Simulation summary

PbMg₃Se₄ in Pm-3m
functional: revPBE
density of states within about 0.4 eV of the Fermi energy: 0.048 states/eV per atom